{"formula": "a single Os adatom on Au(100)", "xc": "transition-state theory on PBEsol with r2SCAN+rVV10's prefactor", "remark": "the same calculation in r2SCAN+rVV10 missed its lab check on barriers; the adatom is metastable, as it's lower once it enters or rearranges the surface; the prefactor is assumed, and may be tenfold off", "rate constant k_ex(25 °C) per path for exchange with a surface atom [s⁻¹]": 3.1e+10, "rate constant k_ex(100 °C) per path for exchange with a surface atom [s⁻¹]": 8.2e+10}
{"formula": "isolated copper adatom on the (111) surface of aluminum subjected to 3% tensile biaxial strain", "xc": "transition-state theory on PBEsol with r2SCAN+rVV10's prefactor", "remark": "not checked against measurements; the prefactor is assumed, and may be tenfold off; only a scale, as the barrier is under 3 kT", "rate constant k_ex(400 °C) per path for exchange with a surface atom [s⁻¹]": 2.1e+11}
{"formula": "isolated Co adatom on 2 ML of pseudomorphic Ti on Ta(110)", "xc": "transition-state theory on RPBE with PBEsol's prefactor", "remark": "not checked against measurements; functionals disagree on its spin; the added element's arrangement is assumed; the prefactor is assumed, and may be tenfold off", "rate constant k_ex(25 °C) per path for exchange with a surface atom [s⁻¹]": 0.15, "rate constant k_ex(100 °C) per path for exchange with a surface atom [s⁻¹]": 66, "rate constant k_ex(250 °C) per path for exchange with a surface atom [s⁻¹]": 70000, "rate constant k_ex(400 °C) per path for exchange with a surface atom [s⁻¹]": 3.3e+06}
{"formula": "Mo self-adatom on Mo(110) with 25 at.% Ir in the outermost layer", "xc": "transition-state theory on RPBE with r2SCAN+rVV10's prefactor", "remark": "not checked against measurements; the added element's arrangement is assumed; the prefactor is assumed, and may be tenfold off", "rate constant k_ex(25 °C) per path for exchange with a surface atom [s⁻¹]": 6e-14, "rate constant k_ex(100 °C) per path for exchange with a surface atom [s⁻¹]": 8.9e-09, "rate constant k_ex(250 °C) per path for exchange with a surface atom [s⁻¹]": 0.0070, "rate constant k_ex(400 °C) per path for exchange with a surface atom [s⁻¹]": 13}
{"formula": "a single Pd adatom on Cu(110)", "xc": "transition-state theory on RPBE with r2SCAN+rVV10's prefactor", "remark": "the same calculation in r2SCAN+rVV10 missed its lab check on barriers; the prefactor is assumed, and may be tenfold off", "rate constant k_ex(25 °C) per path for exchange with a surface atom [s⁻¹]": 1.7e+06, "rate constant k_ex(100 °C) per path for exchange with a surface atom [s⁻¹]": 2.8e+07, "rate constant k_ex(250 °C) per path for exchange with a surface atom [s⁻¹]": 7e+08, "rate constant k_ex(400 °C) per path for exchange with a surface atom [s⁻¹]": 4.1e+09}
{"formula": "a single Au adatom on Mg(0001)", "xc": "transition-state theory on PBEsol with r2SCAN+rVV10's prefactor", "remark": "the same calculation in r2SCAN+rVV10 missed its lab check on barriers; the prefactor is assumed, and may be tenfold off", "rate constant k_ex(25 °C) per path for exchange with a surface atom [s⁻¹]": 26000, "rate constant k_ex(100 °C) per path for exchange with a surface atom [s⁻¹]": 930000, "rate constant k_ex(250 °C) per path for exchange with a surface atom [s⁻¹]": 5.5e+07, "rate constant k_ex(400 °C) per path for exchange with a surface atom [s⁻¹]": 5.4e+08}